harmonic transition-state theory on RPBE//rev-vdW-DF2 gives the decomposition of adsorbed CH₃CCHCCH₃ to adsorbed CH₃CCHCCH₂ and adsorbed H on aluminum-terminated θ-CuAl₂(001) with 10.9 preadsorbed oxygen atoms per square nanometer (slab area 1.46 × 10⁻¹⁴ cm² per cell) (remark: the surface itself rearranges; the layer has a lower arrangement that the search missed; the barrier may be too high, as the path starts above the reactants' lowest state; the layer rearranges into a higher form than its reference, and a lower one may exist; may include a further rebuilding of the surface) a log10 k_fwd (s⁻¹) at 200 °C of -11.4, a log10 k_fwd (s⁻¹) at 300 °C of -7.2 and a log10 k_fwd (s⁻¹) at 400 °C of -4.3.